Calculated properties

With r2SCAN+D4+SOC, we obtain for the (100) surface of RbZnInAs2 (C2/m) (13.5 Å film) (remark: doubtful: it includes the strain energy of another functional's geometry) a surface energy of 0.47 J/m². With rev-vdW-DF2, we obtain for Ag$_{2}$F$_{5}$(1 1 0) (#15) (9.6 Å film) (remark: doubtful: it includes the strain energy of another functional's geometry) a surface energy of 0.44 J/m². Calculations on the (100) surface of Zr2Rh2Au (P4/mbm) (7.3 Å film) with r2SCAN+SOC (remark: doubtful: the cells may differ in a second way, such as a distortion that only some of them made, so their differences needn't come from the stated change) yield a surface energy of 1.92 J/m². Calculations on RhIrMnHf(1 1 0) (#216) (6.6 Å film) with LDA (remark: doubtful: it includes the strain energy of another functional's geometry) yield a surface energy of 2.54 J/m². With vdW-DF2, we obtain for the (100) surface of Pb4CdS5 (Immm) (4.1 Å film) (remark: doubtful: it includes the strain energy of another functional's geometry) a surface energy of 0.26 J/m². With optB88-vdW, we obtain for the (100) surface of LaRuGe3 (I4mm) (4.4 Å film) (remark: doubtful: it includes the strain energy of another functional's geometry) a surface energy of 1.14 J/m². Calculations on Fe$_{2}$LaPN(1 0 0) (#63) (5.6 Å film) with SOGGA (remark: doubtful: it includes the strain energy of another functional's geometry) yield a surface energy of 2.10 J/m². Calculations on the (11-20) surface of InGa3PAs3 (R3m) (4.0 Å film) with HSEsol+SOC (remark: doubtful: it includes the strain energy of another functional's geometry) yield a surface energy of 0.56 J/m².